Compound & Case & Theory & Remark & Initial-state In 3d binding-energy shift from the perfect crystal (one atom 3.8 Å from the defect's centre) [eV] & Initial-state In 3d binding-energy shift from the perfect crystal (one atom 4.6 Å from the defect's centre) [eV] & Initial-state In 3d binding-energy shift from the perfect crystal (one atom 4.8 Å from the defect's centre) [eV] \\
\hline
cubic In2O3 & complex formed by In-site Ga and In-site Mo, +3 charge state, on the indium site with 6 oxygen neighbors between 2.13 and 2.23 Å & r2SCAN & such values missed their lab check, which had only other elements & 0.86 & 0.80 & 0.79 \\